DFT results

Cd2ZnS3 (Imm2, #44)
functional: PET-OMAD-S (machine-learned potential)
formation energy from the elements: -0.7 eV/atom

LiBeP (F-43m, #216)
functional: r²SCAN+D3(BJ)
formation energy from the elements: -0.6 eV/atom